{"formula": "diamond cubic Si", "sg": "Fd-3m", "case": "Sn on Si's site next to interstitial C, net spin 0 μB at charge 0 and 1 μB at charge -1", "xc": "HISS", "remark": "such values missed their lab check", "vertical optical ionization energy, electron to the conduction band, initial charge state -1 [eV]": 0.24, "vertical PL energy, valence band hole captured by the defect at q = -1 [eV]": 1.18, "vertical valence-band-to-defect transition energy, initial charge 0 [eV]": 1.39}
{"formula": "beta-trisilicon tetranitride", "case": "complex formed by an Al dopant on a Si site and an O dopant on a N site, on the N site with 3 Si neighbours at a mean 1.73 Å, net spin 0 μB at charge 0 and 1 μB at charge -1", "xc": "r²SCAN", "remark": "one charge is never the lowest (negative U); such energies were too low in their lab check", "vertical optical ionization energy, electron to the conduction band, initial charge state -1 [eV]": 3.74, "vertical PL energy, valence band hole captured by the defect at q = -1 [eV]": 1.25}
{"formula": "h-boron nitride", "sg": "P63/mmc, no. 194", "case": "Al dopant on a B site, net spin 0 μB at charge 0 and 1 μB at charge -1", "xc": "HSE", "remark": "one charge is never the lowest (negative U); such energies were too low in their lab check", "vertical optical ionization energy, electron to the conduction band, initial charge state -1 [eV]": 2.26, "vertical PL energy, valence band hole captured by the defect at q = -1 [eV]": 3.28}
{"formula": "bixbyite indium sesquioxide", "sg": "Ia-3, no. 206", "case": "complex formed by a Mg dopant on an In site and an In vacancy, on the In site with 6 O neighbours at a mean 2.18 Å and the In site with 6 O neighbours at a mean 2.19 Å, net spin 0 μB at charge -2 and 1 μB at charge -3, in a metastable form at charge -2", "xc": "r²SCAN", "remark": "one charge is never the lowest (negative U); a lower electronic state was found; the pair isn't bound at some charges; such energies were too low in their lab check", "vertical optical ionization energy, electron to the conduction band, initial charge state -3 [eV]": 1.52}
{"formula": "hafnium zirconate", "sg": "Pc, no. 7", "case": "Au dopant on a Hf site, net spin 0 μB at charge -3 and 1 μB at charge -4", "xc": "HSE", "remark": "it has rearranged away from the named sites; one charge is never the lowest (negative U); such energies were too low in their lab check", "vertical optical ionization energy, electron to the conduction band, initial charge state -4 [eV]": 1.86}
{"formula": "monoclinic HfO2", "sg": "P21/c", "case": "Nb on Hf's site next to Si on Hf's site, net spin 1 μB at charge 0 and 2 μB at charge -1, in a metastable form at charge -1", "xc": "HSE", "remark": "such energies were too low in their lab check", "vertical optical ionization energy, electron to the conduction band, initial charge state -1 [eV]": 1.61}
{"formula": "α-aluminium oxide", "sg": "R-3c, no. 167", "case": "complex formed by a F dopant on an O site and an O vacancy, net spin 0 μB at charge +1 and 1 μB at charge 0, in a metastable form at charge +1", "xc": "HSE", "remark": "such energies were too low in their lab check", "vertical optical ionization energy, electron to the conduction band, initial charge state 0 [eV]": 3.14, "vertical PL energy, valence band hole captured by the defect at q = 0 [eV]": 4.97}
{"formula": "monoclinic zirconium oxide", "sg": "P21/c, no. 14", "case": "Tc dopant on a Zr site, net spin 1 μB at charge +2 and 2 μB at charge +1", "xc": "r²SCAN", "remark": "the host also self-traps holes; such energies were too low in their lab check", "vertical valence-band-to-defect transition energy, initial charge +2 [eV]": 1.61}
{"formula": "aluminium nitride", "case": "complex formed by a B dopant on an Al site and a N vacancy, net spin 1 μB at charge -2 and 0 μB at charge -3, in a metastable form at charge -2", "xc": "HSE", "remark": "it has rearranged away from the named sites; one charge is never the lowest (negative U); the same atoms are lower as another defect; such energies were too low in their lab check", "vertical optical ionization energy, electron to the conduction band, initial charge state -3 [eV]": 1.55, "vertical PL energy, valence band hole captured by the defect at q = -3 [eV]": 4.05}
{"formula": "alpha-quartz silicon dioxide", "sg": "P3221, no. 154", "case": "complex formed by a P dopant on a Si site and a P dopant on a Si site, net spin 1 μB at charge -1 and 0 μB at charge -2, in a metastable form at charge -1", "xc": "r²SCAN", "remark": "one charge is never the lowest (negative U); such energies were too low in their lab check", "vertical optical ionization energy, electron to the conduction band, initial charge state -2 [eV]": 3.43, "vertical PL energy, valence band hole captured by the defect at q = -2 [eV]": 3.18, "vertical valence-band-to-defect transition energy, initial charge -1 [eV]": 6.60}
{"formula": "4H-carborundum", "sg": "P63mc, no. 186", "case": "complex formed by an O dopant on a C site and a H interstitial defect, on the quasi-cubic site of C, net spin 1 μB at charge 0 and 0 μB at charge -1, in a metastable form at charge 0", "xc": "r²SCAN", "remark": "one charge would lose its carrier to a band; such energies were too low in their lab check", "vertical optical ionization energy, electron to the conduction band, initial charge state -1 [eV]": 1.46, "vertical PL energy, valence band hole captured by the defect at q = -1 [eV]": 1.15}
{"formula": "rutile titania", "sg": "P42/mnm, no. 136", "case": "Ru dopant on a Ti site, net spin 2 μB at charge +2 and 3 μB at charge +1", "xc": "r²SCAN", "remark": "depends on the cell's size; the host also self-traps holes; such energies were too low in their lab check", "vertical valence-band-to-defect transition energy, initial charge +2 [eV]": 0.75}
{"formula": "zinc telluride", "case": "H interstitial defect, net spin 0 μB at charge +1 and 1 μB at charge 0", "xc": "HISS", "remark": "one charge is never the lowest (negative U); such values missed their lab check", "vertical optical ionization energy, electron to the conduction band, initial charge state 0 [eV]": 1.65, "vertical PL energy, valence band hole captured by the defect at q = 0 [eV]": 0.97, "vertical valence-band-to-defect transition energy, initial charge +1 [eV]": 2.59}
{"formula": "gallium(III) nitride", "case": "complex formed by an O dopant on a N site and a N vacancy, net spin 1 μB at charge +1 and 0 μB at charge 0", "xc": "r²SCAN", "remark": "such energies were too low in their lab check", "vertical optical ionization energy, electron to the conduction band, initial charge state 0 [eV]": 1.12, "vertical PL energy, valence band hole captured by the defect at q = 0 [eV]": 1.25}
{"formula": "cadmium(II) telluride", "case": "H interstitial defect, net spin 1 μB at charge 0 and 0 μB at charge -1", "xc": "HSE", "remark": "one charge is never the lowest (negative U); such energies were too low in their lab check", "vertical optical ionization energy, electron to the conduction band, initial charge state -1 [eV]": 1.39, "vertical PL energy, valence band hole captured by the defect at q = -1 [eV]": 0.12}
{"formula": "gallium(III) arsenide", "case": "complex formed by a C dopant on an As site and an As vacancy, net spin 1 μB at charge -1 and 0 μB at charge -2", "xc": "r²SCAN", "remark": "one charge is never the lowest (negative U); the pair isn't bound at some charges; such energies were too low in their lab check", "vertical optical ionization energy, electron to the conduction band, initial charge state -2 [eV]": 0.62, "vertical PL energy, valence band hole captured by the defect at q = -2 [eV]": 0.33}
{"formula": "beta-Ga2O3", "sg": "C2/m", "case": "S on O's site next to a vacancy of Ga, on the Ga site with 4 O neighbours at a mean 1.84 Å and the O site with 3 Ga neighbours at a mean 1.87 Å, net spin 1 μB at charge 0 and 0 μB at charge -1", "xc": "r²SCAN", "remark": "the same atoms are lower as another defect; such energies were too low in their lab check", "vertical optical ionization energy, electron to the conduction band, initial charge state -1 [eV]": 1.90}
{"formula": "carbon", "sg": "Fd-3m, no. 227", "case": "complex formed by a substitutional B atom and a H interstitial defect, net spin 0 μB at charge 0 and 1 μB at charge -1", "xc": "r²SCAN", "remark": "the pair isn't bound at some charges; such energies were too low in their lab check", "vertical optical ionization energy, electron to the conduction band, initial charge state -1 [eV]": 2.28, "vertical PL energy, valence band hole captured by the defect at q = -1 [eV]": 2.08}
{"formula": "germanium", "case": "complex formed by a substitutional P atom and a substitutional Sb atom, net spin 0 μB at charge +2 and 1 μB at charge +1", "xc": "DD-r2SCAN", "remark": "one charge is never the lowest (negative U); the pair isn't bound at some charges; such values missed their lab check", "vertical optical ionization energy, electron to the conduction band, initial charge state +1 [eV]": 0.59, "vertical PL energy, valence band hole captured by the defect at q = +1 [eV]": 0.12}
{"formula": "hexagonal La2O3", "sg": "P-3m1", "case": "C on La's site, net spin 0 μB at charge +1 and 1 μB at charge 0", "xc": "DD-r2SCAN", "remark": "one charge is never the lowest (negative U); such values missed their lab check", "vertical optical ionization energy, electron to the conduction band, initial charge state 0 [eV]": 1.97}
{"formula": "magnesia", "case": "interstitial O, net spin 0 μB at charge 0 and 1 μB at charge -1", "xc": "HSE", "remark": "one charge is never the lowest (negative U); such energies were too low in their lab check", "vertical optical ionization energy, electron to the conduction band, initial charge state -1 [eV]": 4.47, "vertical PL energy, valence band hole captured by the defect at q = -1 [eV]": 2.07}
{"formula": "α-quartz germanium oxide", "case": "Ge vacancy, net spin 0 μB at charge 0 and 1 μB at charge -1, in a metastable form at charge -1", "xc": "HISS", "remark": "one charge is never the lowest (negative U); such values missed their lab check", "vertical optical ionization energy, electron to the conduction band, initial charge state -1 [eV]": 2.97, "vertical PL energy, valence band hole captured by the defect at q = -1 [eV]": 3.94}
{"formula": "cubic yttrium(III) oxide", "sg": "Ia-3, no. 206", "case": "Sb dopant on an Y site, on the Y site with 6 O neighbours at a mean 2.28 Å, net spin 0 μB at charge 0 and 1 μB at charge -1, in a metastable form at charge -1", "xc": "HSE", "remark": "one charge is never the lowest (negative U); such energies were too low in their lab check", "vertical optical ionization energy, electron to the conduction band, initial charge state -1 [eV]": 2.63}
{"formula": "zircon-type hafnium orthosilicate", "case": "Sb dopant on a Hf site, net spin 1 μB at charge -2 and 0 μB at charge -3", "xc": "HSE", "remark": "one charge is never the lowest (negative U); a lower electronic state was found; such energies were too low in their lab check", "vertical optical ionization energy, electron to the conduction band, initial charge state -3 [eV]": 3.41, "vertical PL energy, valence band hole captured by the defect at q = -3 [eV]": 3.83}